With ωB97M-V//PBE0-D3(BJ), we obtain for gaseous [NiI2]2 (remark: spin-contaminated; a ground state's spin is unsure) an energy of the quintet relative to the singlet of 7.8 kJ/mol.
Calculations on gaseous [NiBr2]2 with ωB97M(2)//PBE0-D3(BJ) (remark: a ground state's spin is unsure) yield an energy of the quintet relative to the singlet of 3.2 kJ/mol.